DFT results

Calculations on the reaction Si-O + NH3 → Si-NH2 + H-O of one molecule with one Si-O bond in HfSiO₄ (amorphous) (at a typical Si–O–Si linkage of 138°, breaking bond 1.62 Å, target Si bonded to 4 O, leaving O to 2 Si) with r2SCAN+rVV10 (remark: a learned potential made the glass; other bonds change too) yield a zero-point energy correction to the pre-reaction complex energy (relative to the free gas and the empty glass) of 0.18 eV, a ZPE of the transition state minus that of the free gas and the empty glass of -0.01 eV and a zero-point energy correction to the reaction energy (relative to the free gas and the empty glass) of 0.14 eV.
Calculations on the reaction Ta-O + H2S → Ta-SH + H-O of one molecule with one Ta-O bond in amorphous Ta2O5 (at one 2.01 Å bond picked for a low transition state, with the attacked Ta bonded to 5 O, and the leaving O to 3 Ta at angles of 100° and 141° to the bond) with r2SCAN+rVV10 (remark: a learned potential made the glass) yield a zero-point energy correction to the pre-reaction complex energy (relative to the free gas and the empty glass) of 0.12 eV.